Task: estimate the ωB97X-D3(BJ) result for the pre-reactive complex in the gas-phase insertion reaction of BBr3 with GeH2 to give BBr2GeH2Br (singlet).
Answer: boron–bromine distance for the bond that the reaction cleaves 2.09 Å, Mayer bond order for the boron–bromine bond that undergoes cleavage in the reaction 0.86, B-Ge internuclear distance for the bond formed in going from reactants to products 2.59 Å, B-Ge Mayer bond order (bond formed by the reaction) 0.19, Ge-Br internuclear distance for the bond formed in going from reactants to products 2.50 Å and Ge-Br Mayer bond order (bond formed by the reaction) 0.61

Task: estimate the ωB97X-D3(BJ) result for the gas-phase ligand-exchange reaction BBr3 + TiCl4 → BBr2Cl + TiBrCl3.
Answer: distance between the B and Br atoms of the reacting bond in the first reactant 1.89 Å, B–Br Mayer bond order in the first reactant (reacting bond) 1.38, first reactant's Hirshfeld charge on boron 0.09 e, d(Ti–Cl) of the reacting bond in the second reactant 2.16 Å, Mayer bond order of the reacting Ti-Cl bond in the second reactant 1.20 and net atomic charge of Ti in the second reactant from Hirshfeld analysis 0.42 e